Relaxed structures from a DFT study of Be on Si's site next to Ge on Si's site in SiC (P63mc); 4H polytype, on the hexagonal site of Si and the hexagonal site of Si

They can include metastable forms, forms that only their symmetry keeps from distorting, and reference structures, such as a clean host or a free molecule. Many lattices were held, and may come from another functional. Learned potentials proposed many of the starting structures, and made any amorphous part.

A supercell with the defect (1 Be, 80 C, 1 Ge and 78 Si atoms, charge -1, net moment 1 μB), relaxed in HSE06:
160
Lattice="-6.1558 10.6622 0 7.6948 -2.6655 -10.0772 -12.3116 -5.3311 0" pbc="T T T"
Si -3.085 0.004 -10.072
Si 0.001 0.002 -10.067
C -6.155 -5.332 -8.19
C -3.078 -5.33 -8.19
C -7.694 -2.666 -8.188
C -4.618 -2.665 -8.191
C -1.537 -2.663 -8.192
C 1.54 -2.665 -8.188
C 4.616 -2.665 -8.19
C -9.234 0 -8.187
C -6.158 -0.001 -8.192
C -3.08 -0.001 -8.182
C 0.006 -0.001 -8.178
C 3.079 0 -8.188
C -10.773 2.667 -8.187
C -7.695 2.665 -8.189
C -4.62 2.663 -8.187
C -1.533 2.669 -8.175
C 1.54 2.665 -8.187
C -6.156 5.332 -8.188
C -3.078 5.335 -8.19
C 0 5.331 -8.188
Si -4.617 -6.218 -7.551
Si -6.157 -3.558 -7.555
Si -3.076 -3.553 -7.563
Si 0 -3.555 -7.559
Si -7.695 -0.889 -7.559
Si -4.619 -0.887 -7.563
Si -1.539 -0.887 -7.557
Si 1.541 -0.89 -7.553
Si 4.618 -0.89 -7.554
Si -9.234 1.778 -7.558
Si -6.152 1.777 -7.563
Si -3.079 1.782 -7.559
Si -0.001 1.78 -7.555
Si 3.078 1.776 -7.557
Si -7.695 4.442 -7.556
Si -4.615 4.44 -7.562
Si -1.543 4.443 -7.557
Si 1.537 4.442 -7.558
Si -3.079 7.103 -7.56
Si -0.004 7.107 -7.561
C -7.695 -6.219 -5.666
C -9.234 -3.555 -5.661
C -6.158 -3.558 -5.664
C -3.076 -3.547 -5.678
C -10.775 -0.889 -5.661
C -7.697 -0.89 -5.662
C -4.619 -0.884 -5.671
C -1.539 -0.887 -5.662
C 1.539 -0.889 -5.659
C -12.321 1.774 -5.67
C -9.237 1.777 -5.662
C -6.154 1.771 -5.669
C -3.077 1.776 -5.661
C 0.002 1.777 -5.658
C -10.774 4.444 -5.662
C -7.699 4.443 -5.667
C -4.62 4.442 -5.662
C -1.542 4.443 -5.659
C -6.159 7.108 -5.663
C -3.083 7.107 -5.663
Si -4.616 -2.674 -5.055
Si -7.688 2.665 -5.05
Si -9.228 -5.333 -5.033
Si -6.149 -5.332 -4.998
Si -10.77 -2.665 -5.038
Si -7.691 -2.669 -5.036
Si -1.542 -2.663 -5.039
Si -9.235 0.002 -5.038
Si -6.156 -0.003 -5.042
Si -3.078 0 -5.039
Si 0.002 0.001 -5.037
Si -10.785 2.668 -5.047
Si -4.616 2.664 -5.042
Si -1.538 2.666 -5.04
Si -9.241 5.347 -5.02
Si -6.162 5.33 -5.036
Si -3.082 5.331 -5.039
Si -0.004 5.332 -5.04
Si -4.619 7.996 -5.038
Si -1.544 8.001 -5.038
C -4.609 -2.527 -3.202
C -6.152 -0.004 -3.15
C -10.831 2.638 -3.172
C -7.643 2.639 -3.173
C -9.235 5.423 -3.178
C -7.683 8.009 -3.151
C -9.237 -5.328 -3.145
C -10.772 -2.664 -3.148
C -7.7 -2.67 -3.148
C -12.318 -0.007 -3.15
C -9.236 0.002 -3.147
C -3.071 0.007 -3.149
C 0.003 0.004 -3.147
C -13.864 2.659 -3.149
C -4.607 2.663 -3.15
C -1.536 2.666 -3.149
C -12.32 5.329 -3.147
C -6.154 5.334 -3.146
C -3.079 5.329 -3.148
C -4.618 7.996 -3.148
Si -7.664 -4.46 -2.522
Si -10.767 -4.442 -2.52
Si -12.311 -1.778 -2.52
Si -9.231 -1.779 -2.519
Si -6.167 -1.797 -2.506
Si -3.059 -1.78 -2.511
Si -13.854 0.89 -2.522
Si -10.784 0.887 -2.522
Si -7.692 0.884 -2.519
Si -4.612 0.885 -2.519
Si -1.533 0.892 -2.519
Si -15.391 3.557 -2.523
Si -12.328 3.581 -2.529
Ge -9.248 3.593 -2.523
Si -6.143 3.557 -2.523
Si -3.073 3.554 -2.521
Si -7.716 6.228 -2.525
Si -4.619 6.219 -2.52
Si -6.152 8.889 -2.52
Be -10.788 6.035 -2.44
C -10.771 -4.442 -0.622
C -12.31 -1.777 -0.624
C -9.232 -1.776 -0.623
C -6.156 -1.779 -0.619
C -13.851 0.888 -0.625
C -10.772 0.891 -0.624
C -7.693 0.891 -0.623
C -4.615 0.887 -0.623
C -1.537 0.888 -0.622
C -15.389 3.554 -0.624
C -12.312 3.555 -0.625
C -9.233 3.559 -0.557
C -6.154 3.554 -0.624
C -3.076 3.553 -0.623
C -13.85 6.219 -0.621
C -10.772 6.216 -0.614
C -7.693 6.22 -0.622
C -4.616 6.219 -0.622
C -9.23 8.884 -0.621
C -6.153 8.886 -0.622
Si -12.31 -5.331 0
Si -10.772 -2.667 -0.001
Si -7.693 -2.672 -0.002
Si -12.313 0.001 -0.004
Si -9.234 0.001 -0.004
Si -6.155 -0.005 -0.002
Si -3.079 -0.006 -0.002
Si -13.847 2.669 -0.007
Si -4.618 2.664 -0.002
Si -1.538 2.664 0
Si -15.383 5.332 -0.004
Si -12.288 5.346 -0.017
Si -6.162 5.333 -0.004
Si -3.078 5.331 -0.002
Si -9.258 5.355 0
Si -10.772 7.96 -0.022
Si -7.696 7.992 -0.003
Si -4.615 7.997 -0.002
